Simulation summary

[HSE06 ΔSCF on r2SCAN+rVV10 geometries] amorphous SiO2 bearing 4.1 fluorine atoms per square nanometer, surface O atom (bonded to 2 Si, and to Hf of the adsorbate; 0.5 Å below the adsorbate-free surface's top heavy atom) beside intact adsorbed Hf(NEt2)4, θ = 0.69 nm⁻² (remark: its lab check passed, but had no case like this; one small patch, and a learned potential made the glass; the surface is metastable, as it has a lower form): O 1s BE (vs. E_vac of the adsorbate-free surface, one-point calibration to experiment) = 538.01 eV, EB(O 1s) − EB(substrate O 1s) = -0.79 eV